Relaxed structures from a DFT study of the step Ge2H6(g) → Ge2H5* + H* (at the two atoms of one dimer (bare Si and bare Ge)) on clean Si(001)-2×1

They can include metastable forms, forms that only their symmetry keeps from distorting, and reference structures, such as a clean host or a free molecule. Many lattices were held, and may come from another functional. Learned potentials proposed many of the starting structures, and made any amorphous part.

A slab (3 Ge, 38 H and 111 Si atoms), relaxed in r2SCAN+rVV10 with the first 64 atoms held:
152
Lattice="15.3748 0 0 0 15.3748 0 0 0 23" pbc="T T F"
H 1.922 0.789 4.75
H 5.766 0.789 4.75
H 9.609 0.789 4.75
H 13.453 0.789 4.75
H 1.922 3.055 4.75
H 5.766 3.055 4.75
H 9.609 3.055 4.75
H 13.453 3.055 4.75
H 1.922 4.633 4.75
H 5.766 4.633 4.75
H 9.609 4.633 4.75
H 13.453 4.633 4.75
H 1.922 6.899 4.75
H 5.766 6.899 4.75
H 9.609 6.899 4.75
H 13.453 6.899 4.75
H 1.922 8.476 4.75
H 5.766 8.476 4.75
H 9.609 8.476 4.75
H 13.453 8.476 4.75
H 1.922 10.742 4.75
H 5.766 10.742 4.75
H 9.609 10.742 4.75
H 13.453 10.742 4.75
H 1.922 12.32 4.75
H 5.766 12.32 4.75
H 9.609 12.32 4.75
H 13.453 12.32 4.75
H 1.922 14.586 4.75
H 5.766 14.586 4.75
H 9.609 14.586 4.75
H 13.453 14.586 4.75
Si 1.922 1.922 5.718
Si 5.766 1.922 5.718
Si 9.609 1.922 5.718
Si 13.453 1.922 5.718
Si 1.922 5.766 5.718
Si 5.766 5.766 5.718
Si 9.609 5.766 5.718
Si 13.453 5.766 5.718
Si 1.922 9.609 5.718
Si 5.766 9.609 5.718
Si 9.609 9.609 5.718
Si 13.453 9.609 5.718
Si 1.922 13.453 5.718
Si 5.766 13.453 5.718
Si 9.609 13.453 5.718
Si 13.453 13.453 5.718
Si 0 1.922 7.077
Si 3.844 1.922 7.077
Si 7.687 1.922 7.077
Si 11.531 1.922 7.077
Si 0 5.766 7.077
Si 3.844 5.766 7.077
Si 7.687 5.766 7.077
Si 11.531 5.766 7.077
Si 0 9.609 7.077
Si 3.844 9.609 7.077
Si 7.687 9.609 7.077
Si 11.531 9.609 7.077
Si 0 13.453 7.077
Si 3.844 13.453 7.077
Si 7.687 13.453 7.077
Si 11.531 13.453 7.077
Si 3.911 -0.001 8.431
Si 7.679 -0.001 8.438
Si 15.357 -0.001 8.439
Si 3.867 3.843 8.435
Si 7.636 3.845 8.439
Si 11.546 3.844 8.435
Si 15.315 3.842 8.429
Si 3.905 7.686 8.43
Si 7.658 7.684 8.425
Si 11.583 7.687 8.429
Si 15.357 7.686 8.433
Si 3.862 11.532 8.432
Si 7.623 11.534 8.428
Si 11.543 11.534 8.432
Si 15.316 11.534 8.424
Si 11.591 15.373 8.436
Si 1.956 -0.001 9.688
Si 1.895 3.842 9.685
Si 9.59 3.853 9.712
Si 1.95 7.688 9.689
Si 9.621 7.687 9.676
Si 1.891 11.531 9.685
Si 9.575 11.542 9.688
Si 9.644 15.368 9.707
Si 5.744 3.844 9.893
Si 13.428 3.835 9.882
Si 5.787 7.685 9.888
Si 13.473 7.687 9.879
Si 5.737 11.531 9.886
Si 13.43 11.544 9.873
Si 5.799 15.372 9.889
Si 13.477 15.371 9.897
Si 1.924 1.922 11.013
Si 9.613 1.921 11.027
Si 1.924 5.763 11.011
Si 9.584 5.785 11.021
Si 1.919 9.611 11.013
Si 9.545 9.61 10.972
Si 9.612 13.447 11.04
Si 1.925 13.45 11.013
Si 5.77 1.918 11.297
Si 13.451 1.92 11.303
Si 5.777 5.763 11.3
Si 13.469 5.76 11.281
Si 5.775 9.609 11.288
Si 13.464 9.621 11.264
Si 13.445 13.447 11.309
Si 5.779 13.452 11.296
Si 11.39 9.62 12.411
Si 3.741 1.817 12.547
Si 0.108 2.029 12.547
Si 0.111 5.652 12.546
Si 11.436 5.779 12.515
Si 3.742 5.87 12.542
Si 3.746 9.502 12.534
Si 0.1 9.72 12.546
Si 7.799 9.689 12.533
Si 0.107 13.347 12.545
Si 3.748 13.563 12.541
Si 11.429 1.789 12.568
Si 7.796 2.003 12.554
Si 7.808 5.711 12.553
Si 7.792 13.316 12.572
Si 11.413 13.533 12.569
Si 0.993 0 13.279
Si 2.855 3.845 13.282
Si 10.502 3.791 13.294
Si 0.983 7.688 13.274
Si 2.875 11.532 13.271
Si 8.676 15.343 13.289
Si 10.56 11.536 13.474
Si 8.297 7.709 13.709
Ge 10.743 7.73 13.741
Si 3.217 0 13.999
Si 0.628 3.841 14.01
Si 8.289 3.849 13.97
Si 3.208 7.69 13.99
Si 0.651 11.534 13.995
Si 8.233 11.491 14.047
Si 10.901 15.352 14.01
H 7.827 7.719 15.126
H 11.196 11.402 15.092
H 13.594 10.958 15.329
Ge 11.751 8.186 15.9
Ge 12.269 10.555 15.987
H 13.12 7.517 16.067
H 10.881 7.853 17.113
H 12.072 11.279 17.321

A slab (3 Ge, 38 H and 111 Si atoms), relaxed in rev-vdW-DF2 with the first 64 atoms held:
152
Lattice="15.3748 0 0 0 15.3748 0 0 0 23" pbc="T T F"
H 1.922 0.789 4.75
H 5.766 0.789 4.75
H 9.609 0.789 4.75
H 13.453 0.789 4.75
H 1.922 3.055 4.75
H 5.766 3.055 4.75
H 9.609 3.055 4.75
H 13.453 3.055 4.75
H 1.922 4.633 4.75
H 5.766 4.633 4.75
H 9.609 4.633 4.75
H 13.453 4.633 4.75
H 1.922 6.899 4.75
H 5.766 6.899 4.75
H 9.609 6.899 4.75
H 13.453 6.899 4.75
H 1.922 8.476 4.75
H 5.766 8.476 4.75
H 9.609 8.476 4.75
H 13.453 8.476 4.75
H 1.922 10.742 4.75
H 5.766 10.742 4.75
H 9.609 10.742 4.75
H 13.453 10.742 4.75
H 1.922 12.32 4.75
H 5.766 12.32 4.75
H 9.609 12.32 4.75
H 13.453 12.32 4.75
H 1.922 14.586 4.75
H 5.766 14.586 4.75
H 9.609 14.586 4.75
H 13.453 14.586 4.75
Si 1.922 1.922 5.718
Si 5.766 1.922 5.718
Si 9.609 1.922 5.718
Si 13.453 1.922 5.718
Si 1.922 5.766 5.718
Si 5.766 5.766 5.718
Si 9.609 5.766 5.718
Si 13.453 5.766 5.718
Si 1.922 9.609 5.718
Si 5.766 9.609 5.718
Si 9.609 9.609 5.718
Si 13.453 9.609 5.718
Si 1.922 13.453 5.718
Si 5.766 13.453 5.718
Si 9.609 13.453 5.718
Si 13.453 13.453 5.718
Si 0 1.922 7.077
Si 3.844 1.922 7.077
Si 7.687 1.922 7.077
Si 11.531 1.922 7.077
Si 0 5.766 7.077
Si 3.844 5.766 7.077
Si 7.687 5.766 7.077
Si 11.531 5.766 7.077
Si 0 9.609 7.077
Si 3.844 9.609 7.077
Si 7.687 9.609 7.077
Si 11.531 9.609 7.077
Si 0 13.453 7.077
Si 3.844 13.453 7.077
Si 7.687 13.453 7.077
Si 11.531 13.453 7.077
Si 3.91 -0.001 8.444
Si 7.679 -0.001 8.449
Si 15.357 -0.001 8.449
Si 3.865 3.843 8.445
Si 11.545 3.844 8.446
Si 15.316 3.842 8.441
Si 3.904 7.687 8.443
Si 7.658 7.684 8.435
Si 11.582 7.688 8.441
Si 15.358 7.686 8.444
Si 3.861 11.532 8.444
Si 7.623 11.534 8.441
Si 11.543 11.534 8.443
Si 15.316 11.534 8.437
Si 11.591 15.373 8.448
Si 7.635 3.845 8.451
Si 1.954 -0.001 9.714
Si 1.896 3.842 9.711
Si 9.591 3.852 9.735
Si 1.949 7.688 9.715
Si 9.619 7.687 9.699
Si 1.892 11.532 9.711
Si 9.577 11.541 9.711
Si 9.642 15.368 9.731
Si 5.742 3.844 9.909
Si 13.427 3.834 9.899
Si 5.789 7.685 9.906
Si 13.474 7.687 9.897
Si 5.735 11.531 9.904
Si 13.429 11.545 9.891
Si 5.8 15.373 9.906
Si 13.479 15.371 9.915
Si 1.925 5.764 11.049
Si 9.543 9.61 11.007
Si 1.923 1.922 11.051
Si 9.612 1.921 11.062
Si 9.583 5.784 11.054
Si 1.919 9.612 11.052
Si 9.614 13.446 11.074
Si 1.925 13.451 11.051
Si 5.77 1.919 11.32
Si 13.45 1.92 11.328
Si 5.777 5.763 11.325
Si 13.473 5.759 11.303
Si 5.775 9.61 11.314
Si 13.467 9.622 11.288
Si 13.446 13.447 11.335
Si 5.78 13.453 11.319
Si 11.395 9.622 12.448
Si 3.747 1.809 12.59
Si 11.434 1.78 12.611
Si 0.101 2.038 12.592
Si 7.789 2.015 12.597
Si 0.106 5.643 12.591
Si 7.804 5.699 12.593
Si 11.443 5.773 12.55
Si 3.749 5.88 12.586
Si 3.752 9.492 12.578
Si 0.096 9.729 12.591
Si 7.795 9.702 12.577
Si 0.102 13.339 12.59
Si 7.787 13.31 12.611
Si 11.419 13.547 12.609
Si 3.755 13.574 12.584
Si 0.994 0.001 13.325
Si 2.856 3.846 13.326
Si 10.492 3.785 13.339
Si 0.983 7.687 13.321
Si 2.879 11.533 13.315
Si 8.677 15.347 13.331
Si 10.556 11.544 13.512
Si 8.281 7.708 13.751
Ge 10.744 7.728 13.79
Si 3.236 0 14.087
Si 0.612 3.841 14.098
Si 8.262 3.851 14.064
Si 3.225 7.691 14.08
Si 0.638 11.535 14.08
Si 8.215 11.495 14.131
Si 10.919 15.352 14.097
H 11.224 11.403 15.141
H 7.806 7.716 15.181
H 13.648 10.993 15.411
Ge 11.797 8.175 15.952
H 13.187 7.507 16.084
Ge 12.308 10.565 16.059
H 10.954 7.825 17.196
H 12.087 11.291 17.405

A slab (3 Ge, 38 H and 111 Si atoms), relaxed in PBEsol with the first 64 atoms held:
152
Lattice="15.3748 0 0 0 15.3748 0 0 0 23" pbc="T T F"
H 1.922 0.789 4.75
H 5.766 0.789 4.75
H 9.609 0.789 4.75
H 13.453 0.789 4.75
H 1.922 3.055 4.75
H 5.766 3.055 4.75
H 9.609 3.055 4.75
H 13.453 3.055 4.75
H 1.922 4.633 4.75
H 5.766 4.633 4.75
H 9.609 4.633 4.75
H 13.453 4.633 4.75
H 1.922 6.899 4.75
H 5.766 6.899 4.75
H 9.609 6.899 4.75
H 13.453 6.899 4.75
H 1.922 8.476 4.75
H 5.766 8.476 4.75
H 9.609 8.476 4.75
H 13.453 8.476 4.75
H 1.922 10.742 4.75
H 5.766 10.742 4.75
H 9.609 10.742 4.75
H 13.453 10.742 4.75
H 1.922 12.32 4.75
H 5.766 12.32 4.75
H 9.609 12.32 4.75
H 13.453 12.32 4.75
H 1.922 14.586 4.75
H 5.766 14.586 4.75
H 9.609 14.586 4.75
H 13.453 14.586 4.75
Si 1.922 1.922 5.718
Si 5.766 1.922 5.718
Si 9.609 1.922 5.718
Si 13.453 1.922 5.718
Si 1.922 5.766 5.718
Si 5.766 5.766 5.718
Si 9.609 5.766 5.718
Si 13.453 5.766 5.718
Si 1.922 9.609 5.718
Si 5.766 9.609 5.718
Si 9.609 9.609 5.718
Si 13.453 9.609 5.718
Si 1.922 13.453 5.718
Si 5.766 13.453 5.718
Si 9.609 13.453 5.718
Si 13.453 13.453 5.718
Si 0 1.922 7.077
Si 3.844 1.922 7.077
Si 7.687 1.922 7.077
Si 11.531 1.922 7.077
Si 0 5.766 7.077
Si 3.844 5.766 7.077
Si 7.687 5.766 7.077
Si 11.531 5.766 7.077
Si 0 9.609 7.077
Si 3.844 9.609 7.077
Si 7.687 9.609 7.077
Si 11.531 9.609 7.077
Si 0 13.453 7.077
Si 3.844 13.453 7.077
Si 7.687 13.453 7.077
Si 11.531 13.453 7.077
Si 3.917 -0.001 8.432
Si 7.68 -0.001 8.437
Si 15.358 -0.001 8.437
Si 3.867 3.843 8.433
Si 7.632 3.845 8.44
Si 11.545 3.844 8.434
Si 15.31 3.842 8.428
Si 3.912 7.687 8.431
Si 7.657 7.684 8.423
Si 11.587 7.687 8.429
Si 15.358 7.687 8.431
Si 3.862 11.532 8.431
Si 7.617 11.534 8.429
Si 11.541 11.534 8.43
Si 15.31 11.535 8.424
Si 11.597 15.373 8.436
Si 1.894 3.841 9.683
Si 9.589 3.854 9.712
Si 1.952 7.688 9.688
Si 9.621 7.687 9.674
Si 1.89 11.532 9.682
Si 9.573 11.543 9.686
Si 1.958 15.373 9.689
Si 9.646 15.368 9.706
Si 5.741 3.844 9.892
Si 13.423 3.834 9.88
Si 5.792 7.686 9.891
Si 13.477 7.686 9.877
Si 5.733 11.53 9.888
Si 13.425 11.546 9.87
Si 5.803 15.37 9.89
Si 13.482 15.372 9.896
Si 1.923 1.922 11.017
Si 9.612 1.922 11.029
Si 1.925 5.763 11.012
Si 9.586 5.786 11.024
Si 1.92 9.613 11.016
Si 9.543 9.611 10.971
Si 1.923 13.448 11.017
Si 9.609 13.448 11.043
Si 5.769 1.918 11.291
Si 13.45 1.921 11.298
Si 5.779 5.763 11.298
Si 13.474 5.759 11.274
Si 5.777 9.611 11.29
Si 13.467 9.622 11.254
Si 5.778 13.45 11.295
Si 13.443 13.449 11.303
Si 11.396 9.619 12.403
Si 3.744 1.8 12.545
Si 0.104 2.045 12.546
Si 0.11 5.632 12.544
Si 11.444 5.781 12.51
Si 3.746 5.888 12.539
Si 3.747 9.49 12.534
Si 0.097 9.735 12.54
Si 7.802 9.702 12.537
Si 0.101 13.328 12.543
Si 3.748 13.577 12.543
Si 11.432 1.77 12.564
Si 7.791 2.018 12.55
Si 7.809 5.693 12.553
Si 7.789 13.299 12.574
Si 11.415 13.557 12.565
Si 2.844 3.845 13.234
Si 10.48 3.782 13.24
Si 0.996 7.686 13.222
Si 2.849 11.533 13.234
Si 8.688 15.343 13.24
Si 1.004 15.373 13.23
Si 10.55 11.547 13.438
Si 8.298 7.705 13.693
Ge 10.739 7.731 13.734
Si 3.212 0 14.024
Si 0.633 3.839 14.035
Si 8.283 3.846 13.999
Si 3.204 7.691 14.011
Si 0.631 11.53 14.024
Si 10.898 15.355 14.035
Si 8.238 11.49 14.073
H 7.839 7.716 15.129
H 11.21 11.425 15.074
H 13.646 10.945 15.24
Ge 11.74 8.208 15.894
Ge 12.313 10.563 15.932
H 13.096 7.501 16.088
H 10.847 7.922 17.112
H 12.165 11.289 17.283
